Calculated properties

## K2Li3GaSe4 in Ibam, orthorhombic
HSE06 hybrid DFT results
atomic volume: 24.2 Å³/atom